First-principles data

crystal; system; functional; remark; ⁷¹Ga NMR quadrupolar coupling parameter C_Q [MHz]; EFG asymmetry parameter η
amorphous InGaZnO4 (cooled at 3 K/ps); "Ga atom (bonded to 5 O; 3.52 Å from the defect) at an O vacancy (charge 0; the missing O was bonded to 3 In and 1 Zn; nearest metals In at 1.4 Å, In at 2.0 Å, In at 2.7 Å, Zn at 2.7 Å and Ga at 3.1 Å)"; DFT (r2SCAN); "such values missed their lab check; a learned potential made the glass; it may ionize in a larger cell; the sign means little, as η is near 1"; -17.3; 0.99